Calculated properties

crystal; space group; system; functional; result
Nb3B4; Immm; +3.6% [100] uniaxial strain; PBEsol; "density of states within about 0.2 eV of the Fermi energy 0.289 states/eV per atom; E_strained − E_unstrained 19.70 meV per atom; tension-positive uniaxial stress 16.88 GPa"
SnGa3Ag2Zr2; Fmmm; -; rMS-RPBEl; density of states within about 0.2 eV of the Fermi energy 0.376 states/eV per atom
In5CoLa; P4/mmm; under +2.25% shear between [100] and [001]; r2SCAN; "density of states within about 0.2 eV of the Fermi energy 0.368 states/eV per atom; E_strained − E_unstrained 1.233 meV per atom; shear component of the stress tensor 0.753 GPa"
SrCaP4; C2; -; r2SCAN; density of states within about 0.2 eV of the Fermi energy 0.184 states/eV per atom
Ti2V2Cu3; P3m1; -; r2SCAN; density of states within about 0.2 eV of the Fermi energy 1.287 states/eV per atom
GePbC; P-3m1; -; rVV10; density of states within about 0.2 eV of the Fermi energy 0.177 states/eV per atom
MnPdCo4; Cm; -; r2SCAN; "density of states within about 0.2 eV of the Fermi energy 0.879 states/eV per atom; spin polarization around the Fermi energy -68.19 %; largest local spin magnetic moment μ_spin 3.295 Bohr magnetons"
Ni4Pt; I4/mmm; -; PBEsol; "density of states within about 0.2 eV of the Fermi energy 1.655 states/eV per atom; spin polarization around the Fermi energy -71.89 %; largest local spin magnetic moment μ_spin 0.658 Bohr magnetons; magnetocrystalline anisotropy energy (positive for an easy axis) 0.368 meV per atom; K_u 5.147 MJ/m³; orbital moment m_orb of the most strongly magnetic element 0.046 Bohr magnetons"